First-principles data

| Formula | Space group | System | Functional | Remark | Result |
|---|---|---|---|---|---|
| SiCl2I2 on Si-terminated NiSi2(111) | - | - | rev-vdW-DF2 | - | Cl-Si bond length within the adsorbate 2.05 Å; Si-I bond length within the adsorbate 2.45 Å |
| SiO2/Si(001) stack | - | O atom (bonded to 2 Si at 1.63 Å with an angle of 128°; 3.2 Å from the defect's centre; 2.1 Å into the amorphous SiO2 from the interface) at an O dangling bond (backed by one Si) with Cl in place of the O (charge 0; 4.0 Å into the amorphous SiO2 from the interface) in a stack | r2SCAN ΔSCF on HSE06 geometries | atoms' shifts narrowly missed their lab check; one small model of the interface | core-level O 1s binding-energy shift (relative to the mean line inside the amorphous SiO2 without the defect) -0.57 eV |
| clean surface of amorphous InGaZnO4 | - | etch step *In + *OH + HF(g) → *In-F + H2O(g) (HF turning OH into H2O, with its F going to In; once the site has reacted with 1 HF), 1.16 nm² slab cell | HSE06-D3(BJ)//r2SCAN+rVV10 | not checked against measurements; one patch of a glass that a learned potential made | adsorption energy before reaction (negative if bound) -0.39 eV; reaction energy (from the separated reactants to the separated products) 0.01 eV; reaction energy (from the separated reactants to the adsorbed products, before desorption) -0.32 eV; desorption energy of the gaseous product 0.33 eV |
| RhAl | Pm-3m, cubic | - | PBEsol + non-self-consistent spin-orbit coupling on rescaled r2SCAN geometries | not checked against measurements | bulk ballistic conductance per area at 300 K (along [1-10]) 0.422 ×10¹⁵ S/m² |
| amorphous In-Ga-Zn oxide (In:Ga:Zn = 2:1:1) | - | O atom (bonded to 4 In; 3.13 Å from the defect) at an O vacancy (charge +2; the missing O was bonded to 2 In and 1 Zn; nearest metals In at 2.2 Å, Zn at 2.4 Å, In at 2.4 Å, In at 3.1 Å and Zn at 3.2 Å) | LAK on r2SCAN geometries | such values missed their lab check; a learned potential made the glass | quadrupole coupling C_Q of ¹⁷O -1.84 MHz |
| amorphous InGaZnO_x (In/Ga/Zn molar ratio 2/2/1) | - | 14 Zn atoms, defect-free, melt-quenched sample 3 | r2SCAN meta-GGA | not checked against measurements; a learned potential made the glass | standard deviation over atoms of the initial-state Zn 1s shift 0.27 eV; lowest initial-state Zn 1s binding-energy shift (relative to their mean) -0.46 eV; highest initial-state Zn 1s binding-energy shift (relative to their mean) 0.63 eV |
| OH(a) → H(a) + O(a) on the (211) face of rhodium precovered with oxygen at 7.5 atoms/nm² | - | slab cell with a surface area of 1.07 nm² | optB88-vdW//rev-vdW-DF2 | the same calculation in rev-vdW-DF2 missed its lab check on clean surfaces' barriers | activation barrier from the adsorbed reactant 1.29 eV; reverse activation barrier from the separately adsorbed products 0.37 eV; energy of the transition state less that on the clean surface, both relative to the gas 0.80 eV |
| c-In2O3 | - | H–Si defect pair (H_i–Si_In), charge +2, on the In site with 6 O at 2.13 to 2.23 Å, atom: O with 1 H at 0.98 Å, 3 In at 2.16 to 2.23 Å and 1 O at 2.53 Å, 1.0 Å from the defect | HSE06 ΔSCF on r2SCAN geometries | such values missed their lab check | core-level O 1s binding-energy shift (relative to the perfect crystal) 2.49 eV |
| gas-phase reaction AlH2(OiPr) → AlH + iPrOH | - | - | CCSD(T)//PBE0-D3(BJ) | not checked against measurements | reaction enthalpy at 298 K 251.7 kJ/mol |
| Cu | Fm-3m | free-standing 5.01 nm thick (100) film, 28 atomic layers | PBEsol on rescaled r2SCAN geometries | this method missed its lab check on elements' work functions | work function 4.64 eV |
| Si-C cleavage by HF(aq) in Si(CH2SiH3)(OH)2-CH2SiH3 (cluster model for SiC or SiCO) | - | extra explicit H2O: 3, etchant: 1 mol/L, mechanism: dissociative | ωB97M-V/SMD//B3LYP-D4 | this method missed its lab check | Gibbs energy of the reactant complex relative to the separated reactants (25 °C) 22.6 kJ/mol; Gibbs energy of the first transition state relative to the separated reactants (Si-C breaks and H transfer, 25 °C) 147.9 kJ/mol; Gibbs energy of the first intermediate relative to the separated reactants (with the bond broken and nothing in its place, 25 °C) 112.9 kJ/mol; Gibbs energy of the second transition state relative to the separated reactants (2 H transfers, 25 °C) 132.0 kJ/mol; Gibbs energy of the second intermediate relative to the separated reactants (with the bond broken and nothing in its place, 25 °C) 127.1 kJ/mol; Gibbs energy of the product complex relative to the separated reactants (25 °C) -87.2 kJ/mol |
| C2H4* dissociation to CH2CH* and H* on the Al/Sc-terminated Al3Sc(111) surface at a preadsorbed N coverage of 13.8 nm⁻² | - | slab cell with a surface area of 1.16 nm² | harmonic transition-state theory on rev-vdW-DF2 | this method missed its lab check on clean surfaces' barriers; the layer has a lower arrangement that the search missed; the barrier may be too high, as the path starts above the reactants' lowest state; the surface itself rearranges; counts from the reactant's rearranged layer; the top may be too high, as its layer is in a higher form than the reactant's; the layer is metastable | log10 of the reaction probability per collision from the gas (300 °C, if the layer doesn't block it) -7.7 |
| MoSi2 | I4/mmm | Cl on Si's site | LAK + defect scattering theory | not checked against measurements; only the initial slope, as a whole at.% may add far less | residual resistivity in the dilute limit (averaged over directions) 209 μΩ cm per at.% |
| Ag at the coincidence interface of Cu(111) with C-terminated 3C-SiC(-1-1-1) | - | most stable site, one solute atom per 0.72 nm², matched at 13:9 surface cells, rotated by 13.9°, SiC strained by -1.4% and -1.4% | r2SCAN meta-GGA | an idealized interface, with no sites tried inside the SiC | shortest Ag-Cu distance from the solute 2.56 Å; Bader charge of the Ag solute -0.16 e; Hirshfeld magnetic moment of the Ag solute 0.00 μB; Voronoi volume of the Ag solute 12.4 Å³ |
| gas-phase negative ion formation via e⁻ + CHCl → CH + Cl⁻ | - | - | ωB97M-V//ωB97X-D3(BJ) | not checked against measurements; a ground state's spin is unsure | thermochemical threshold energy at 0 K 0.51 eV |
| Mg substituting for Ru at the Σ5 (310)[001] symmetric tilt grain boundary in CsCl-type RuAl | - | 1.18 solute atoms per nm² | PBEsol + Landauer transport | the same calculation in r2SCAN missed its lab check on pure metals' clean boundaries; may not be converged | specific resistance added to the clean boundary's -0.15 fΩ m²; specific resistance 2.09 fΩ m²; mean electron reflection probability 73.3 %; Landauer conductance per area 0.3504 ×10¹⁵ S/m² |
| the aqueous cleavage of the Si-C bond of SiF3-CH3 (a cluster model of a low-k organosilicate) by acid hydrolysis with H3O⁺ | - | 1 further explicit water, etchant at 1 mol/L, associative path | LC-ωPBE-D3(BJ)/SMD//B3LYP-D4 | this method missed its lab check; with so few waters the separated reactants lie too high, so the etchant seems too reactive | Gibbs energy barrier at 25 °C (largest rise from the reactants or any minimum reached first) 202.0 kJ/mol; log10 of the Eyring rate per bond in s⁻¹ (25 °C, 1 mol/L of etchant) -22.6 |
| planar-constrained hexagonal h-GaN with 8.33% of the cations replaced by Lu | - | wz (0001) in-plane lattice, ε_∥ = -2%, 1 SQS, Ga44Lu4N48 | DFT-LDA | not checked against measurements | energy relative to the wurtzite film 614.1 meV per formula unit |
| LaCl3(10-10) | - | reaction La(acac)* + 2 Cl* → La vacancy + LaCl2(acac)(g) at a top La atom (originally bonded to 8 Cl), 1.96 nm² cell | HSE06-D3(BJ)//r2SCAN+rVV10 | not checked against measurements | desorption energy of the etch product 4.75 eV |
| amorphous InGaZnO_x (In/Ga/Zn molar ratio 3/1/2) | - | O atom (bonded to 3 In and 1 Zn at 2.01 to 2.23 Å), defect-free, melt-quenched sample 4 | r2SCAN with semicore states | such values missed their lab check; a learned potential made the glass | quadrupole coupling C_Q of ¹⁷O -1.66 MHz |
| otherwise hydrogen-terminated Si(110) surface | - | band of the wag of NH2 bonded to Si (mixed with the motion of the slab's own bonds; one mode per cell) at the reacting site after the step NH3(g) → NH2* + H* (at two bonded surface atoms (bare Si and bare Si)), 1.3 nm² per periodic cell | r2SCAN+rVV10 | the product may have lower forms | share of the named motion in the band 66 % |
| an isolated pair of neutral F and Si atoms | - | lowest electronic state found, relative to the separate atoms | scalar-relativistic MP2 | not checked against measurements | interaction energy (0.1 Å apart) 9481.9 eV; interaction energy (0.125 Å apart) 6660.3 eV; interaction energy (0.15 Å apart) 4927.5 eV; interaction energy (0.2 Å apart) 2964.7 eV; interaction energy (0.25 Å apart) 1896.4 eV; interaction energy (0.3 Å apart) 1256.4 eV |
| pristine α-Al2O3(0001) | - | I atom (bonded to Si) of intact adsorbed SiH2I2, 0.73 nm⁻² coverage | HSE06 ΔSCF on r2SCAN+rVV10 geometries | not checked against measurements; at best metastable, as a reacted form is lower | core-level I 3d5/2 binding-energy shift (relative to I bonded to Si in gaseous SiH2I2) -1.35 eV |
| amorphous indium gallium oxide with an atomic In:Ga ratio of 1:5 | - | O atom (bonded to 3 Ga; 3.74 Å from the defect) at an O vacancy holding one H (charge +1; as H on metal; the missing O was bonded to 3 Ga; nearest metals Ga at 1.8 Å, Ga at 1.8 Å, Ga at 2.2 Å, Ga at 3.5 Å and Ga at 3.9 Å) | LAK on r2SCAN geometries | such values missed their lab check; a learned potential made the glass | quadrupole coupling C_Q of ¹⁷O 4.54 MHz |